DFT results

stannite Cu$_{2}$CdGeSe$_{4}$, Sc-for-Cd substitution, on 1 of 5 sublattice sites by GGA-PBEsol (remark: doubtful: the moment doesn't fit the electron count, so bands are partly filled on this k-mesh) -> net spin moment of the cell 0.630 μB, largest spin moment on one atom 0.165 μB
ScAgP$_{2}$Se$_{6}$ (P$\bar{3}$1c, #163), freestanding sheet, N = 2 layers by HISS -> electron affinity 3.67 eV
Y$_{6}$NiSb$_{2}$ (P$\bar{6}$2m, #189), Ta-for-Y substitution (11-fold site), on 1 of 18 sublattice sites by HSE06 -> density of states within about 0.4 eV of the Fermi level 0.538 states/eV per atom, spin polarisation near the Fermi level 17.02 %, largest spin moment on one atom 0.779 μB
In6HgTe4 (P-1) by r2SCAN+SOC (remark: doubtful: it includes the strain energy of another functional's geometry) -> energy of formation -0.24 eV per atom